Computed values

amorphous multicomponent oxide with In, Ga and Zn cations in a mole ratio of 1:2:1, O atom (bonded to 2 Ga and 1 Zn; 3.78 Å from the defect) at interstitial H (charge -1; as a hydroxyl; nearest metals Zn at 2.3 Å, Ga at 2.6 Å, In at 2.7 Å, In at 2.7 Å and In at 2.8 Å)
functional: r2SCAN
remark: such values missed their lab check; a learned potential made the glass; metals trap two of the electrons, and in HSE06 such forms are almost never as stable as charge +1; includes a lasting rearrangement of the glass
electric quadrupole coupling constant C_Q of the O-17 nucleus: 6.13 MHz
η$_{Q}$: 0.51

one Ga atom on free-standing monolayer 1H-MoSe2 with a vacancy of one Mo and three of its Se neighbours (cut from the upper face)
functional: RPBE on r2SCAN+rVV10 geometries
remark: not checked against measurements; a trap on the path costs more to leave; from below, a trap on the path costs more to leave; leaving the opening costs more
top-to-bottom penetration barrier (E$_{b}$) from the as-landed adsorbed state: 0.20 eV
E$_{a}$ for penetration of the sheet from below, from the landing site: 0.11 eV

HF$_{2}$⁻-mediated In–N bond breaking in aqueous [In(OH)$_{3}$–NH$_{2}$]⁻ (cluster model for InN under alkaline conditions), 3 additional explicit water molecules, 1 M etchant, pathway in which the metal first binds the incoming group
functional: PBE0-D3(BJ)/SMD//B3LYP-D4
remark: this method missed its lab check; continuum solvation is poor at so high a charge; includes the metal's uptake of water; the metal may hold too few waters
relative Gibbs energy of intermediate 1 (bond intact, new group other than H2O on the metal center, 25 °C, separated reactants = 0): -64.9 kJ/mol

BaTiO$_{3}$ (perovskite, 8 f.u. cell, 1 Sr in place of Ba, 1 Zr in place of Ti), one special quasirandom structure relaxed to zero stress, space group R3m, pseudocubic a ≤ b ≤ c
functional: PBEsol
remark: not checked against measurements; the cell is polar, so this may be a frozen ferroelectric's response; includes local shifts around the defects
polarization P from ionic displacements and formal charges: 21.6 μC cm⁻²

bare Mo(110), N atom (in C4H12N2Ti; bonded to 2 C and Ti, and to Mo of the surface) of the adsorbed product of the step Ti(NMe2)3* → Ti(NMe2)2* + NMe2* (earlier: Ti(NMe2)4 dissociates at its bond to NMe2), coverage 0.89 per nm²
functional: PBEsol ΔSCF on r2SCAN+rVV10 geometries
remark: not checked against measurements; the product may have lower forms
N 1s BE shift vs. N bonded to 2 C and Ti in Ti(NMe2)4(g) (adsorbate-free surface WF added): 0.44 eV

zircon-type HfSiO$_{4}$, B-P pair (BSi–PSi), charge 0, atom: P with 4 O at 1.54 Å, part of the defect
functional: PBEsol ΔSCF on r2SCAN geometries
remark: such values missed their lab check, which had only other elements
P 2p XPS chemical shift vs. P on the Si site (q = +1): -0.27 eV

reaction Ir(C2H4)2(acac)* → Ir(C2H4)(acac)* + C2H4* on Ir(111) precovered with 6.2 CH3 per nm², 1.61 nm² cell, acac: acetylacetonate
functional: harmonic transition-state theory on r2SCAN+rVV10//rev-vdW-DF2
remark: the same calculation in rev-vdW-DF2 missed its lab check on clean surfaces' barriers; a lower path may have been missed; no saddle was found on the path; may be too fast, as any rise to the separated fragments isn't counted
200 °C forward rate constant, log10(k/s⁻¹): 2.4
300 °C forward rate constant, log10(k/s⁻¹): 4.3
400 °C forward rate constant, log10(k/s⁻¹): 5.6
log10(reaction probability per collision from the gas) at 300 °C, site blocking by the layer ignored: -6.9

tungsten substituting for gallium together with added hydrogen near the amorphous SiO$_{2}$/amorphous InGaZnO$_{4}$ interface, 0.3 Å from interface 1 on the amorphous InGaZnO$_{4}$ side
functional: TASK
remark: one site in one model; one charge is only metastable; the glass itself may hold the carrier; the passivant doesn't stay bonded at the defect; includes a wider rearrangement of the stack; its depth differs with its charge; not checked against measurements
ε(+2/+1) − E$_{VBM}$, a-InGaZnO$_{4}$: 2.98 eV
ε(+2/0) − E$_{VBM}$, a-InGaZnO$_{4}$: 2.68 eV